Simulation summary

ordered Ta1.25Nb0.75O5 in C2/m, (001) slab; r2SCAN meta-GGA; IP 5.90 eV